Calculated properties

DFT (LDA) run on rock-salt ScSe (remark: without LO-TO splitting) finished: highest phonon wavenumber at q = 0 (without LO–TO splitting) = 257 cm-1
DFT (LDA) run on orthorhombic CuAl₃ (Cmmm) finished: near-Fermi-level density of states (DOS, window half-width ≈ 0.2 eV) = 0.338 states/eV per atom, avg. Fermi velocity vF = 10.48 10⁵ m/s